Calculated properties

RPBE//rev-vdW-DF2 run on CoSi2(110) slab with Co/Si termination and a CH3C adsorbate layer, supercell area of 1.21 nm² (remark: not checked against measurements; the surface itself rearranges; a forced packing, past saturation) finished: E_f per adsorbate at 10.7 nm⁻² (average, referenced to CH4(g) and H2(g)) = 3.48 eV
RPBE//r²SCAN+rVV10 run on Si(111) with a full top-site H termination (one H per top Si atom) after adsorbing 5.2 H per nm², 1.15 nm² supercell (remark: a rebuilt layer, which a real surface needn't reach; r2SCAN+rVV10 missed its lab check on level shifts) finished: change in vacuum level on surface modification, aligned to the potential in the slab interior = 0.08 eV
r²SCAN+rVV10 run on a-SiO2 with an OH site density of 4.1 sites/nm², reaction Ru(tmm)(CO)3 → Ru(tmm)(CO)2* + CO (Ru(tmm)(CO)3 = tricarbonyl(trimethylenemethane)ruthenium) at a full inhibitor layer of trimethoxy(phenyl)silane (bound by SiPh(OMe)3 + H* → SiC8H11O2* + CH4O; 2.1 per nm²), surface cell area 1.45 nm² (remark: one patch of a glass that a learned potential made; the slab has a lower form) finished: Bader net atomic charge of the reacting O at the saddle point = -1.47 e, Bader net atomic charge of the reacting Ru at the saddle point = 0.88 e, Bader net atomic charge of the reacting C at the saddle point = 1.16 e
RPBE-D3//r²SCAN+rVV10 run on AlCl3 adsorbate on a bare α-MoO3(010) slab, molecular adsorption, coverage 0.77 nm⁻² (remark: not checked against measurements; counts from the monomer, though the vapour can be largely dimers) finished: Ead (negative values indicate attraction to the surface) = -0.83 eV